First-principles data

Q: What does r2SCAN+rVV10 with HSE06 band edges give for GaTe on BiTeI (remark: this method failed a lab check: barrier for holes)?
A: The hole barrier from the lower sheet into the upper is -0.640 eV.

Q: What does r2SCAN+rVV10 with HSE06 band edges give for a bilayer with WS₂ on top of BiTeCl (remark: unreliable, as it has next to no gap; this method failed a lab check: barrier for holes)?
A: The hole barrier from the lower sheet into the upper is -1.308 eV.

Task: estimate the r2SCAN+rVV10 with HSE06 band edges result for a bilayer with Bi₂Se₃ on top of SnSe₂ (remark: this method failed a lab check: barrier for holes).
Answer: hole barrier from the lower sheet into the upper -0.209 eV

Task: estimate the r2SCAN+rVV10 with HSE06 band edges result for a bilayer with SnS₂ on top of BiTeI (remark: this method failed a lab check: barrier for holes).
Answer: hole barrier from the lower sheet into the upper 1.057 eV

Task: estimate the r2SCAN+rVV10 with HSE06 band edges result for a bilayer with MoTe₂ on top of BiTeI (remark: unreliable, as it has next to no gap; this method failed a lab check: barrier for holes).
Answer: hole barrier from the lower sheet into the upper -1.181 eV

Q: What does r2SCAN+rVV10 with HSE06 band edges give for a bilayer with GeBi₂Te₄ on top of phosphorene (remark: this method failed a lab check: barrier for holes)?
A: The hole barrier from the lower sheet into the upper is -0.052 eV.

Task: estimate the r2SCAN+rVV10 with HSE06 band edges result for a bilayer with BiBrTe on top of WSe₂ (remark: this method failed a lab check: barrier for holes).
Answer: hole barrier from the lower sheet into the upper 0.590 eV